According to r²SCAN, monoclinic Li4HfCO6 [C2, monoclinic] has a mean distance from the Hf site to its 3 nearest neighbours of 1.944 Å.

At the PBE level, rhombohedral BaAl2HfO6 [R32, rhombohedral] (remark: doubtful) shows a mean distance from the Hf site to its 3 nearest neighbours of 2.068 Å.